First-principles data

CoSi2 [Fm-3m], interstitial Mg
functional: r²SCAN
remark: not checked against measurements
formation energy relative to the most stable Mg site in the extreme Co-rich limit, where a native defect has zero formation energy: 0.12 eV
formation energy relative to the most stable Mg site in the extreme Si-rich limit, where a native defect has zero formation energy: 0.00 eV
ΔEf relative to the most stable Mg site (midpoint chemical potentials): 0.00 eV

monoclinic CuAl [#12], Al-site Mg (Mg_Al), the 4i Al site whose nearest neighbor is Cu at 2.43 Å, cell with β = 125°
functional: GGA-PBEsol
remark: not checked against measurements
formation energy relative to the most stable Mg site in the extreme Cu-rich limit, where a native defect has zero formation energy: 0.00 eV
formation energy relative to the most stable Mg site in the extreme Al-rich limit, where a native defect has zero formation energy: 0.00 eV
ΔEf relative to the most stable Mg site (midpoint chemical potentials): 0.00 eV

tetragonal Ru2Al3 [#139], Al-site Mg (Mg_Al), the 4e Al site
functional: r²SCAN
remark: not checked against measurements
formation energy relative to the most stable Mg site in the extreme Ru-rich limit, where a native defect has zero formation energy: 0.00 eV
formation energy relative to the most stable Mg site in the extreme Al-rich limit, where a native defect has zero formation energy: 0.93 eV
ΔEf relative to the most stable Mg site (midpoint chemical potentials): 0.00 eV